Calculated properties

formula & case & functional & remark & result \\
\hline
gaseous Sn(vinyl)4 & name: tetravinyltin & PBE0-D3(BJ)//ωB97X-D3(BJ) & not checked against measurements; the ion is at best metastable & adiabatic electron affinity E$_{ea}$ -0.27 eV; vertical detachment energy (VDE) of the anion 0.91 eV \\
gaseous Ti(SH)2 & name: bis(sulfanyl)titanium & ωB97M-V//ωB97X-D3(BJ) & not checked against measurements; a ground state's spin is unsure & adiabatic electron affinity E$_{ea}$ 1.38 eV \\
gaseous TeF3 & name: tellurium trifluoride & B2GP-PLYP-D3(BJ)//ωB97X-D3(BJ) & - & adiabatic electron affinity E$_{ea}$ 2.99 eV \\
gaseous SnH3(SiH3) & name: trihydrido(silyl)tin & r²SCAN-D4//ωB97X-D3(BJ) & not checked against measurements; the ion is at best metastable & adiabatic electron affinity E$_{ea}$ 0.16 eV; vertical detachment energy (VDE) of the anion 1.29 eV \\
gaseous InH2(py) & name: dihydrido(pyridine)indium & ωB97M-V//ωB97X-D3(BJ) & not checked against measurements & adiabatic EA with the anion optimized to a complex of weakly interacting fragments 1.05 eV \\
gaseous SiMe3(NCO) & name: (isocyanato)trimethylsilane & r²SCAN-D4//ωB97X-D3(BJ) & not checked against measurements; the ion is at best metastable; a dipole-bound anion wouldn't show in this basis & adiabatic electron affinity E$_{ea}$ -0.54 eV \\
gaseous C6H5I & name: iodobenzene & PBE0-D3(BJ)//ωB97X-D3(BJ) & not checked against measurements & adiabatic electron affinity E$_{ea}$ 0.47 eV; vertical detachment energy (VDE) of the anion 2.09 eV \\
gaseous C7H7 (SMILES C1=CC2C=C[C]1C2) & - & ωB97M-V//ωB97X-D3(BJ) & not checked against measurements & adiabatic electron affinity E$_{ea}$ 0.65 eV \\